MS-PBEl predicts that Ba2Pd4As2BiSb (Cmcm) (remark: doubtful: it includes the strain energy of another functional's geometry) has an energy of mixing from BaPd2AsSb and BaPd2AsBi in the I4/mmm structure of 2.131 meV/atom.